Crystal; Case; Theory; Remark; Result
vacuum-separated HfO2 (111) slab containing 5 cation planes and constructed from the nonpolar orthorhombic structure (space group Pbcn); 4.9 × 5.7 × 5.2 Å cell setting, bare surfaces, lateral lattice parameters relaxed, areas from the unrelaxed slab; r2SCAN+rVV10; "not checked against measurements; the film left that phase as it relaxed, and what it became depends on the search"; "CN_eff (cation layer 1 from the surface, two-face average) 5.6; CN_eff (cation layer 2 from the surface, two-face average) 6.7; CN_eff (cation layer 3 from the surface, two-face average) 6.7"
a free-standing (101) film of 2 cation layers cut from tetragonal (P42/nmc) Hf0.5Zr0.5O2; indexed on a 3.6 × 3.6 × 5.2 Å cell, Hf and Zr in alternate planes, with 4 × (O replaced by 2 F) on each face per 45 Å² cell; r2SCAN+rVV10; "not checked against measurements; the film left that phase as it relaxed, and what it became depends on the search; the phase may yet survive in DFT"; CN_eff (cation layer 1 from the surface, two-face average) 6.15
vacuum-separated ZrO2 (011) slab containing 12 cation planes and constructed from the nonpolar orthorhombic structure (space group Pbcn); pristine surface, indexed using lattice parameters 5.0, 5.6 and 5.2 Å; r2SCAN+rVV10; "not checked against measurements; the Pbcn crystal isn't quite a minimum; the film left that phase as it relaxed, and what it became depends on the search"; "CN_eff (cation layer 1 from the surface, two-face average) 4.8; CN_eff (cation layer 2 from the surface, two-face average) 6.15; CN_eff (cation layer 3 from the surface, two-face average) 6.4; CN_eff (cation layer 4 from the surface, two-face average) 6.3; CN_eff (cation layer 5 from the surface, two-face average) 6.4; CN_eff (cation layer 6 from the surface, two-face average) 6.3"
a free-standing (11-20) film of 6 cation layers cut from α (corundum, R-3c) Al2O3; indexed on a 4.8 × 4.8 × 13.0 Å cell, with 1 × (O added as a peroxide) on each face per 36 Å² cell; r2SCAN+rVV10; not checked against measurements; "CN_eff (cation layer 1 from the surface, two-face average) 4.8; CN_eff (cation layer 2 from the surface, two-face average) 5.7; CN_eff (cation layer 3 from the surface, two-face average) 5.8"
a free-standing (101) film of 6 cation layers cut from anatase (I41/amd) TiO2; 2×1 cell, bare; r2SCAN+rVV10; not checked against measurements; "CN_eff (cation layer 1 from the surface, two-face average) 5.1; CN_eff (cation layer 2 from the surface, two-face average) 5.9; CN_eff (cation layer 3 from the surface, two-face average) 5.9"